Simulation summary

Formula, Symmetry, System, Functional, Remark, Result
trigonal Pb₅ZnSeTe₅, "P3m1, No. 156", -, TASK, -, calculated energy gap 1.22 eV
monoclinic AgGa₂S₃Br, "Cm, No. 8", -, PET-MAD-S 1.6 (machine-learned potential), -, volume per atom 23.9 Å³/atom
orthorhombic Hf₇AlC₂N₂, "Pmm2, No. 25", -1.5% biaxial strain in the (001) plane, LAK, -, mean density of states in a window of roughly ±0.4 eV centred on E_F 0.415 states/eV per atom
Sc5Sb4Te, Immm, -, r²SCAN, -, volume per atom 25.6 Å³/atom
orthorhombic Cu₂Se₃, "Cmcm, No. 63", +0.8% biaxial strain in the (010) plane, rev-vdW-DF2, -, "mean density of states in a window of roughly ±0.2 eV centred on E_F 0.481 states/eV per atom; elastic strain energy 0.272 meV per atom; average in-plane normal stress (+ tensile, − compressive) 0.476 GPa"
hexagonal YIr₂In, "P6₃/mmc, No. 194", -, MS-B86bl, "doubtful: the average over energy may be far from the value at the Fermi level itself, and can even change the other way", mean density of states in a window of roughly ±0.2 eV centred on E_F 0.990 states/eV per atom
rhombohedral ZnIn₂SnO₆, "R3, No. 146", -, HSE06, -, E_onset (α = 10 μm⁻¹) 4.503 eV; R(589 nm) 10.18 %; refractive index n (λ = 589 nm) 1.937; imaginary part of the refractive index at 589 nm 0.000; refractive index n (λ = 193 nm) 2.129; imaginary part of the refractive index at 193 nm 0.364
tetragonal Au₂InO₄, "I4₁/a, No. 88", on the lattice of Cu2InO4, TASK, "doubtful: the average over energy may be far from the value at the Fermi level itself, and can even change the other way", mean density of states in a window of roughly ±0.4 eV centred on E_F 0.417 states/eV per atom
trigonal Ca₂Al₂Te₅, "P3̄m1, No. 164", -, rev-vdW-DF2, -, electron effective mass 0.14 m0
monoclinic K₃AsP₂, "C2/c, No. 15", -, PBEsol, without LO-TO splitting, maximum zone-center phonon frequency (no LO-TO splitting) 400 cm⁻¹
tetragonal Mg₂Co₂Pb, "P4/mbm, No. 127", -, SevenNet-l3i5 (machine-learned potential), doubtful: it relaxed to a cell whose proportions differ from the given one's by over 8%; without LO-TO splitting, maximum zone-center phonon frequency (no LO-TO splitting) 264 cm⁻¹
tetragonal SrAuCuGe₂, "I4̄m2, No. 119", -, vdW-DF-cx, -, mean density of states in a window of roughly ±0.2 eV centred on E_F 0.317 states/eV per atom
monoclinic SbGaS₂Se, "Cm, No. 8", -, HSE06, -, calculated minimum direct energy gap 1.700 eV
Pb4Cu4TeSSe4, P-1, +1.2% biaxial strain in the (100) plane, MACE-MPA-0 (machine-learned potential), -, volume per atom 24.6 Å³/atom
rhombohedral Ca₂N, "R3̄m, No. 166", -, r²SCAN, -, mean density of states in a window of roughly ±0.2 eV centred on E_F 0.267 states/eV per atom; mean magnitude of the group velocity on the Fermi surface 5.144 10⁵ m/s
C15 NbCo₂, "Fd3̄m, No. 227", -3.6% uniaxial strain along [111], r²SCAN, "doubtful: the average over energy may be far from the value at the Fermi level itself, and can even change the other way", mean density of states in a window of roughly ±0.2 eV centred on E_F 1.448 states/eV per atom
C6H2Cl2O4, P21/c, -1% biaxial strain in the (001) plane, r2SCAN+D3(BJ), -, "hole effective mass (harmonic mean over directions) 2.873 m0; elastic strain energy 0.239 meV per atom; average in-plane normal stress (+ tensile, − compressive) -0.326 GPa"
monoclinic Co₄Cu₅Ni, "P2/m, No. 10", +1.6% uniaxial strain along [100], LDA, -, calculated energy gap 0.00 eV
triclinic Sn₄SiCGe₄, "P1, No. 1", -0.5% biaxial strain in the (001) plane, HSE06, -, calculated minimum direct energy gap 0.493 eV
tetragonal La₂Rh₄FeAs₃, "P4̄m2, No. 115", -, PBEsol+DMFT, -, maximum dynamically screened moment of a d shell in the paramagnetic state 2.562 μB; largest instantaneous d-shell moment m_inst 2.771 μB
HfNiGe2, Pmn21, -, PBEsol, -, volume per atom 15.6 Å³/atom
monoclinic BeZnHg₃Te₅, "Pm, No. 6", -, evGW0@r2SCAN, -, calculated energy gap 0.81 eV
trigonal SnGe₄Si₇, "P3m1, No. 156", -, GFN1-xTB (tight binding), -, "elastic stiffness c44 30.62 GPa; Poisson's ratio (Hill) 0.299; theoretical Vickers hardness (H_v, empirical model) 5.359 GPa; aggregate compressional wave velocity V_P 5.874 km/s; transverse elastic wave velocity in the polycrystal 3.144 km/s; θ_D^el 365.8 K"
hexagonal LiNbS₂, "P6̄m2, No. 187", -, PET-OMat-S (machine-learned potential), -, incompressibility 81 GPa